Calculated properties

Compound; Space group; Case; experiment; Functional; Remark; Calculated electronic band gap [eV]
CaAu2GeS2Se2; C2; (100)-plane biaxial strain: +2.4%, cell clamped out of plane; -; PBE0; -; 2.6
Pd3In; Fm-3m; on the lattice of Pd3Al; -; HSE06; -; 0.0
ZnIn2GeO6; R3; -; -; evGW0@r²SCAN; -; 3.5
Ga6AlPSb6; Imm2; -1% biaxial strain in the (001) plane; -; B3LYP+SOC; -; 1.0
Sn; Cmcm; (001) in-plane biaxial strain of -1.5%; unstrained Sn (α, Fd-3m): band gap = 0.0 eV (0 K); HSE06; -; 0.3
ordered Ta0.75Nb0.25Ru; I4/mmm; uniaxial strain ∥ [110]: -1.6%; -; vdW-DF3-opt2; -; 0.0
Sc7BiO4S8; I4mm; -; -; HSE06; doubtful; 0.2
Au6In; R-3; -; -; HSE06; -; 0.0
Zr4Ni5Au3Sn4; P-43m; -; -; vdW-DF2; -; 0.0
TaTiCo3Cu; R3m; +0.8% uniaxial strain along [0001]; -; HISS+SOC; -; 0.0
Cr4InTe8; F-43m; tetrahedral spin order; -; WC; -; 0.0
ZrSn4S4Se6; P3m1; -; -; rev-vdW-DF2; doubtful: two programs disagree under rev-vdW-DF2; 0.4
VSe2; P-3m1; ferromagnetic; -; HSE06+D3(BJ); -; 0.0
VTiTaGe3; Imm2; at 15 GPa; -; optB88-vdW; -; 0.0
Sr2MgS3; P-3m1; -; -; PBEsol; -; 2.3
Zr3S4Te2; C2/m; -; -; optB88-vdW; -; 0.0